DFT results

Sc₂HfZn₃ (space group P4/mmm) | r2SCAN | magnetic moment at the Sc site 0.09 Bohr magnetons | magnetic moment at the Hf site 0.12 Bohr magnetons